Simulation summary

orthorhombic Au2 P2 Si1 (space group Cmcm, #63) by r2SCAN => volume per atom 19.7 Å3/atom
tetragonal Cd1 O2 Sn1 (space group P4/nmm, #129) by PET-OMat-S (machine-learned potential) => volume per atom 20.8 Å3/atom
InSbSTe2 (space group R3m) by PET-MAD-S 1.6+D3(BJ) (machine-learned potential) => volume per atom 28.8 Å3/atom
orthorhombic Hf2 La1 Na1 O6 (space group Amm2, #38), at p = 4 GPa by MACE-MPA-0 (machine-learned potential) => volume per atom 13.6 Å3/atom